Within r²SCAN+rVV10 and r²SCAN, CuInSe2 in I-42m (remark: signs depend on the cell's orientation) is found to have a piezoelectric constant e14 of 0.04 C/m² and a piezoelectric constant e36 of -0.05 C/m².
Within DFT-r2SCAN, orthorhombic CsSiB3O7 in Pna2_1, orthorhombic (remark: signs depend on the cell's orientation) is found to have a piezoelectric constant e15 of -0.04 C/m², a piezoelectric constant e24 of -0.03 C/m², a piezoelectric constant e31 of -0.02 C/m², a piezoelectric constant e32 of 0.00 C/m² and a piezoelectric constant e33 of 0.12 C/m².
Within DFT-r2SCAN, alpha-aluminum arsenate (remark: signs depend on the cell's orientation) is found to have a piezoelectric constant e11 of 0.19 C/m² and a piezoelectric constant e14 of 0.10 C/m².
monoclinic GeSiON2 in Cm, monoclinic was studied in DFT-r2SCAN (remark: signs depend on the cell's orientation), where its piezoelectric constant e11 equals -0.10 C/m², its piezoelectric constant e12 equals 0.13 C/m², its piezoelectric constant e13 equals -0.08 C/m², its piezoelectric constant e15 equals -0.13 C/m², its piezoelectric constant e24 equals -0.21 C/m² and its piezoelectric constant e26 equals 0.15 C/m².
rhombohedral Li4Ta3NbO12 in R3, rhombohedral was studied in DFT-r2SCAN (remark: signs depend on the cell's orientation), where its piezoelectric constant e11 equals 0.03 C/m², its piezoelectric constant e14 equals 0.04 C/m², its piezoelectric constant e15 equals -3.31 C/m², its piezoelectric constant e22 equals 2.33 C/m², its piezoelectric constant e31 equals -0.17 C/m² and its piezoelectric constant e33 equals -1.77 C/m².
Within r²SCAN and HSE06, monoclinic Ag2FeSiS4 in Pc, monoclinic (remark: signs depend on the cell's orientation) is found to have a piezoelectric constant e11 of -0.35 C/m², a piezoelectric constant e12 of 0.24 C/m², a piezoelectric constant e13 of 0.17 C/m², a piezoelectric constant e15 of 0.00 C/m², a piezoelectric constant e24 of 0.03 C/m² and a piezoelectric constant e26 of 0.12 C/m².
monoclinic Ge4SiS6 in Cc, monoclinic was studied in r²SCAN+rVV10 and r²SCAN (remark: signs depend on the cell's orientation), where its piezoelectric constant e31 equals 0.02 C/m², its piezoelectric constant e32 equals -0.10 C/m², its piezoelectric constant e33 equals 0.54 C/m² and its piezoelectric constant e35 equals 0.03 C/m².
rhombohedral Ba3Y4O9 in R32, rhombohedral was studied in DFT-r2SCAN (remark: signs depend on the cell's orientation), where its piezoelectric constant e11 equals -0.05 C/m² and its piezoelectric constant e14 equals 0.19 C/m².
Ti3Pd4Sb4 in I-42m was studied in DFT-r2SCAN (remark: signs depend on the cell's orientation), where its piezoelectric constant e14 equals -0.16 C/m² and its piezoelectric constant e36 equals -0.16 C/m².
Within r²SCAN+rVV10 and r²SCAN, triclinic TeS in P1, triclinic (remark: signs depend on the cell's orientation) is found to have a piezoelectric constant e21 of 0.12 C/m², a piezoelectric constant e22 of 0.51 C/m², a piezoelectric constant e23 of 0.23 C/m², a piezoelectric constant e24 of -0.11 C/m², a piezoelectric constant e25 of 0.01 C/m² and a piezoelectric constant e26 of 0.35 C/m².
Within DFT-r2SCAN, ZnInGaSe2S2 in P1 (remark: signs depend on the cell's orientation) is found to have a piezoelectric constant e31 of -0.05 C/m², a piezoelectric constant e32 of 0.05 C/m², a piezoelectric constant e33 of 0.00 C/m², a piezoelectric constant e34 of 0.01 C/m², a piezoelectric constant e35 of -0.04 C/m² and a piezoelectric constant e36 of 0.21 C/m².
Within DFT-r2SCAN, monoclinic BaAgB3S6 in Cc, monoclinic (remark: signs depend on the cell's orientation) is found to have a piezoelectric constant e11 of 0.08 C/m², a piezoelectric constant e12 of -0.17 C/m², a piezoelectric constant e13 of -0.01 C/m², a piezoelectric constant e15 of -0.01 C/m², a piezoelectric constant e24 of 0.01 C/m² and a piezoelectric constant e26 of -0.09 C/m².
Within DFT-r2SCAN, rhombohedral BiMg2GaO6 in R3, rhombohedral (remark: signs depend on the cell's orientation) is found to have a piezoelectric constant e11 of -0.01 C/m², a piezoelectric constant e14 of 0.02 C/m², a piezoelectric constant e15 of -0.37 C/m², a piezoelectric constant e22 of -0.21 C/m², a piezoelectric constant e31 of 0.16 C/m² and a piezoelectric constant e33 of 0.04 C/m².
orthorhombic lead aluminate in Ama2, orthorhombic was studied in DFT-r2SCAN (remark: signs depend on the cell's orientation), where its piezoelectric constant e15 equals -0.37 C/m², its piezoelectric constant e24 equals -0.71 C/m², its piezoelectric constant e31 equals -0.47 C/m², its piezoelectric constant e32 equals -0.38 C/m² and its piezoelectric constant e33 equals 0.26 C/m².
orthorhombic CuPtPS2 in Cmc2_1, orthorhombic was studied in DFT-r2SCAN (remark: signs depend on the cell's orientation), where its piezoelectric constant e15 equals 0.04 C/m², its piezoelectric constant e24 equals -0.07 C/m², its piezoelectric constant e31 equals 0.41 C/m², its piezoelectric constant e32 equals -0.09 C/m² and its piezoelectric constant e33 equals -0.27 C/m².
Within r²SCAN+rVV10 and r²SCAN, orthorhombic AgPSe2 in P2_12_12_1, orthorhombic (remark: signs depend on the cell's orientation) is found to have a piezoelectric constant e14 of -0.02 C/m², a piezoelectric constant e25 of -0.04 C/m² and a piezoelectric constant e36 of -0.04 C/m².